Al5N6Sc (P3m1) was studied in HSE06, where its calculated bandgap equals 4.24 eV. LiPbBi (P4/nmm) (on the lattice of LiPbSb) was studied in r2SCAN (remark: doubtful: the gap is so narrow that the bands may be crossed or inverted), where its calculated bandgap equals 0.11 eV.